DFT results

TlCdIBr2 [P2_1/m, #11] | r2SCAN+rVV10 | formation energy -0.87 eV atom⁻¹
Zr3NiRhAuAl3 [P-6] | r2SCAN | imaginary dielectric function ε2 (interband only) at 3 eV 17 | imaginary dielectric function ε2 (interband only) at 5 eV 9.4
Ba2YPaO6 [C2/m, #12] | r2SCAN | r²SCAN energy gap without spin-orbit interaction 3.85 eV
Ti3Cu2Al4 [C2/m, #12] | r2SCAN | modulus of elasticity in shear 90.0 GPa | tensile modulus 219 GPa | transverse contraction ratio 0.22 | ρ 4.67 g/cm^3 | bulk modulus (K) 129 GPa | universal elastic anisotropy index 0.05
RbMnICl6 [Cm] | r2SCAN+U+rVV10 | conduction-band effective mass 1.30 m0
β-LiUO2(AsO4) [P-1] | r2SCAN | U 6d PDOS per atom integrated over occupied states 1.7 | centre of gravity of the occupied U 6d states with respect to the top of the valence band -3.10 eV | U 5f PDOS per atom integrated over occupied states 2.6 | centre of gravity of the occupied U 5f states with respect to the top of the valence band -1.56 eV | As 4s PDOS per atom integrated over occupied states 0.6 | centre of gravity of the occupied As 4s states with respect to the top of the valence band -8.11 eV
Nb3GaSi [Cmmm] | r2SCAN | formation energy -0.61 eV atom⁻¹
Zn6Ga [R-3] | r2SCAN | ρ 6.94 g/cm^3
Rb2K3AuP2 [P6_3/mmc, #194] | r2SCAN+rVV10 | conduction-band effective mass 0.33 m0
V2WCr [Immm] | r2SCAN | zz component of the V electric-field-gradient tensor in its principal axis system -0.93 ×10²¹ V/m² | electric field gradient asymmetry η at the vanadium nucleus 0.78 | abs(CQ) for V 1.17 MHz | highest V NQR frequency 0.234 MHz | zz component of the W electric-field-gradient tensor in its principal axis system -7.28 ×10²¹ V/m² | electric field gradient asymmetry η at the tungsten nucleus 0.53
HfNi4Al3 [P4/mmm, #123] | r2SCAN | Hf 5d PDOS per atom integrated over occupied states 3.2 | centre of gravity of the occupied Hf 5d states with respect to the Fermi energy -3.30 eV | Ni 3d PDOS per atom integrated over occupied states 8.9 | centre of gravity of the occupied Ni 3d states with respect to the Fermi energy -2.41 eV | Al 3p PDOS per atom integrated over occupied states 2.5 | centre of gravity of the occupied Al 3p states with respect to the Fermi energy -4.11 eV
ordered Hf0.5Zr0.5C [R-3m, #166] | r2SCAN | Fermi-level DOS projected onto Hf 5d orbitals (per eV per Hf atom) 0.071 | Fermi-level DOS projected onto Zr 4d orbitals (per eV per Zr atom) 0.084 | Fermi-level DOS projected onto C 2p orbitals (per eV per C atom) 0.16
Ba(OH)I·4H2O [P-1, #2] | r2SCAN+rVV10 | abs(CQ) for I 81.3 MHz | highest I NQR frequency 22.5 MHz
NaSrLaH6 [P3, #143] | r2SCAN shifted to the HSE06 gap | direct absorption onset at α = 1 μm⁻¹ 4.56 eV | theoretical absorption onset relative to the band gap 0.52 eV | direct absorption onset at α = 10 μm⁻¹ 4.68 eV | absorption coefficient at 589 nm from direct transitions 0.00 per μm | ideal solar cell efficiency for a 0.5 μm thick absorber with direct absorption only 0.0 %
C10H20O2 [P21] | HSE06 | theoretical direct band gap 7.22 eV | theoretical SOC-corrected band gap 7.22 eV
Hf8Co3Cu [C222, #21] | r2SCAN | average Bader volume per Hf atom 17.7 Å3 | average Bader volume per Co atom 19.0 Å3 | average Bader volume per Cu atom 18.6 Å3
BaLa3Mg4 [Pmmm, #47] | r2SCAN | real relative permittivity (n² − k²) at 633 nm -5.6 | imaginary dielectric function ε2(633 nm) 15
Sc4Ni2PdZn [R-3m, #166] | r2SCAN | imaginary dielectric function ε2 (interband only) at 3 eV 9.4 | imaginary dielectric function ε2 (interband only) at 5 eV 8.9
SrIn2N2 [P6_3/mmc, #194] | r2SCAN | K0 99 GPa
eta-manganese(II) nitride [I4/mmm, #139] | r2SCAN | fractional change in magnetic moment per fractional change in volume 0.65 | bulk modulus (K) 147 GPa
Sr3ZnRhO6 [R-3c] | r2SCAN | perceptual lightness L* 41 | CIE 1976 a* coordinate 1 | CIELAB b* -3 | C*ab 4
C21H14N2O3 [P-1, #2] | r2SCAN+rVV10 | formation energy -0.10 eV atom⁻¹
Mg2PdAl3 [P6_3/mmc, #194] | r2SCAN | shortest Pd–Al distance 2.61 Å | shortest Mg–Al distance 3.04 Å
Sc4CNS2 [P-3m1, #164] | r2SCAN (remark: metallic, and in good metals electrons carry most of the heat) | B/G 1.38 | compressional wave velocity 8.56 km/s | transverse sound velocity 5.20 km/s | Debye-averaged speed of sound 5.75 km/s | T_Debye 696 K | minimum lattice contribution to the thermal conductivity 1.7 W/m-K